First-principles data

Q: What does r²SCAN+rVV10 give for the cubic LaB<sub>6</sub>(111)/hexagonal InGaO<sub>3</sub>(0001) interface?
A: The shortest interatomic distance across the interface is 1.48 Å and the interfacial dipole is -0.417 eV.

Q: What does r²SCAN+rVV10 give for the hexagonal Nb<sub>2</sub>GaC(0001)/4H SiC(0001)A interface?
A: The shortest interatomic distance across the interface is 2.32 Å.

Task: estimate the r²SCAN+rVV10 result for the delafossite PtCoO<sub>2</sub>(01-12)/orthorhombic YF<sub>3</sub>(010) interface.
Answer: shortest interatomic distance across the interface 1.89 Å and interfacial dipole -0.0337 eV

Task: estimate the r²SCAN+rVV10 result for the fcc Co(100)/cubic ZnSe(100) interface.
Answer: shortest interatomic distance across the interface 2.35 Å and interfacial dipole -1.87 eV